First-principles data

[HSE06//r2SCAN+rVV10] initially clean monoclinic WO3(001) with 1.8 HF per nm² adsorbed, 1.08 nm² supercell: ΔV_vac relative to the unmodified surface, referenced to the bulk-like potential in the slab interior = 0.12 eV